First-principles data

* amorphous Ga-Zn oxide (Ga:Zn = 2:1), Zn atom (neighbours O at 1.96, 2.01, 2.11, 2.15 and 2.30 Å; nearest metal Ga at 2.86 Å; 4.2 Å from the defect) at an O vacancy holding one H (charge 0; as H on metal; the missing O was bonded to 2 Ga and 1 Zn; nearest metals Ga at 1.8 Å, Ga at 1.9 Å, Zn at 3.3 Å, Ga at 3.3 Å and Ga at 3.3 Å): LAK on r²SCAN geometries (remark: not checked against measurements; a learned potential made the glass; the structure isn't a minimum in HSE06; it may ionize in a larger cell; the isotropic part lacks core polarization; this form is never the stable one in HSE06) isotropic ⁶⁷Zn hyperfine coupling 11.6 MHz, principal ⁶⁷Zn hyperfine value (smallest in size) 11.1 MHz, principal ⁶⁷Zn hyperfine value (middle in size) 11.4 MHz, principal ⁶⁷Zn hyperfine value (largest in size) 12.3 MHz